Computed values

[DFT (r2SCAN)] Ta₃AlC₂ MAX phase, helium interstitial: E_bind (single He interstitial) = -3.77 eV, relaxation volume of one He interstitial = 5.7 Å3, difference in total cell magnetic moment (with minus without one interstitial He atom) = 0.00 μB
[G0W0 from r2SCAN (with r2SCAN's spin-orbit coupling added)] Na₂AuSb [Cmcm, orthorhombic]: minimum vertical band gap from one-shot GW with spin-orbit coupling = 0.86 eV, calculated ΔEg (direct minus fundamental, SOC-corrected G0W0) = 0.13 eV
[DFT (r2SCAN)] Mn₂NiPtSb₂ [R3m, rhombohedral]: calculated density = 9.08 g cm⁻³, formation energy with respect to competing phases = 11 meV per atom, atomisation energy per atom = 4.13 eV atom⁻¹, density of states at the Fermi energy = 0.31 per eV per atom
[hybrid DFT (HSE06)] BiGeTe₃ [R3̄, rhombohedral]: calculated Eg = 0.8 eV
[DFT (r2SCAN)] Ba₈HfTi₇O₂₄ [I4mm, tetragonal]: total magnetic moment per atom = 0.0 μB/atom
[DFT (r2SCAN)] YNiSi3 [Cmmm]: average energy of a set of vacancies = 2.08 eV
[DFT (r2SCAN)] Pt₃B₂ [R3̄c, rhombohedral]: enthalpy of formation = -0.2 eV atom⁻¹
[DFT (r2SCAN)] Ni₂Pt₇ [P3̄1m, trigonal]: bulk elastic modulus = 247 GPa
[G0W0 from r2SCAN, with the vacuum from r2SCAN] (110) thortveitite-type scandium digermanate surface: G₀W₀ ionization energy (IE) of the lowest-energy facet = 9.44 eV, depth of the G0W0 conduction band minimum below the vacuum level at the most stable surface = 2.28 eV
[DFT (r2SCAN)] CrB-type tungsten monoboride, dilute P solute: P solution energy E_sol = 1.94 eV, ΔH_sol(P) at saturation = 2.72 eV, change in supercell volume due to one P atom = 6.4 Å3
[DFT (r2SCAN)] BaCu₈P₄ [I4/m, tetragonal], fluorine interstitial: E_bind (single F interstitial) = 2.60 eV, relaxation volume of one F interstitial = 13.7 Å3, difference in total cell magnetic moment (with minus without one interstitial F atom) = 0.00 μB
[DFT (r2SCAN)] (101̄0) Ta₂Nb₃Mo₂ surface [R3̄m, rhombohedral]: γ_surf = 2.9 J m-2
[DFT (r2SCAN)] (321) Nb₃As surface [Pm3̄n, cubic]: γ_surf = 2.0 J m-2
[DFT (r2SCAN)] (112) YMn₂GeC surface [Cmcm, orthorhombic] (remark: on (112), C next to Mn and Y, H to Ge, Mn and Y): r2SCAN energy of CH₄ fragments coadsorbed on neighboring sites = 0.40 eV
[DFT (r2SCAN)] Mn17Fe12 [I-43m]: cell volume per atom = 13 Å³/atom
[DFT (r2SCAN)] SrCu7O12 [Im-3]: calculated density = 6.29 g cm⁻³, formation energy with respect to competing phases = 58 meV per atom, atomisation energy per atom = 4.00 eV atom⁻¹, density of states at the Fermi energy = 0.40 per eV per atom